With DFT-LDA, we obtain for a neutral O vacancy (4-fold site) in Ir₂Pb₂O₇ pyrochlore (44-atom supercell, elemental reference states) (remark: doubtful: it includes the strain energy of another functional's geometry) an E_form of 1.00 eV.
With optB88-vdW, we obtain for an ultrathin sheet of Hf₂ZrS₄Te₂ in C2/m (1L) a m_e* of 0.44 m0.
Calculations on substitutional Cl on the S site (site 2 of 3) in Cu₃BiS₃ in P2₁2₁2₁ (1 out of 12) with DFT (PBE) yield a substitution energy E_sub of 0.29 eV.
Calculations on Zr substituting for Nb in NbWC in P4/nmm (1 in 8) with DFT (r2SCAN) yield a density of states within about 0.4 eV of the Fermi energy of 0.428 states/eV per atom.
With PET-OMat-S (machine-learned potential), we obtain for substitutional Zn on the Cd site in CdSiO₃ in R32 (1 out of 8) a substitution energy E_sub of -1.16 eV.
With DFT (PBE), we obtain for In₂GaP₂As(010) in Imm2 (18.3 Å slab) an electron affinity (EA) of 4.00 eV.
Calculations on PbSn₄Se₅(110) in I4/mmm (12.0 Å slab) with DFT (r2SCAN) yield a calculated minimum direct band gap of 0.828 eV.
Calculations on YPt₅ in P6/mmm with DFT (r2SCAN) yield a density of states within about 0.4 eV of the Fermi energy of 0.625 states/eV per atom.
Calculations on substitutional Cd on the Al site in Ga₂AlAs₂Sb in P3m1 (1 out of 4) with DFT (PBEsol) yield a substitution energy E_sub of 0.76 eV.
With DFT (PBEsol), we obtain for IrPtGeSi(100) in Pmn2₁ (5.4 Å slab) a work function φ of 4.86 eV.
Calculations on Al₂GaP₂As(112̄0) in P3m1 (5.9 Å slab) with DFT (r2SCAN) yield a calculated VBM–CBM gap of 0.68 eV.
With HSE06@PBE, we obtain for ordered Sn₀.₅Ge₀.₅Se₀.₅Te₀.₅(112̄0) in R3m (8.4 Å slab) an E_vac − E_VBM of 5.07 eV.
Calculations on HfZrSi2SeS in Imm2 with DFT (PBE) (remark: doubtful: it includes the strain energy of another functional's geometry) yield a formation energy per atom of -1.10 eV atom⁻¹.
Calculations on WGeSi in I4mm with SevenNet-l3i5 (machine-learned potential) (remark: without LO-TO splitting) yield an ω_max(Γ) of 411 cm⁻¹.
Calculations on CaI₂(001) in Pnnm (13.7 Å slab) with PBEsol+D3(BJ) yield an electron affinity (EA) of 2.33 eV.
With rev-vdW-DF2, we obtain for a sheet of GeSb2SeTe3 in R3m (1 layer) (remark: doubtful) an electron affinity (EA) of 4.37 eV.